MgZn2Se2Te (P3m1) by r²SCAN → electron effective mass m* 0.14 m₀
Al₂GaPAs₂ (No. 44), +4.5% shear strain between [100] and [001] by GGA-PBEsol → lowest zone-centre optic mode frequency (negative when imaginary) 90.09 cm⁻¹, average high-frequency dielectric constant 10.17, n∞ (orientational average) 3.189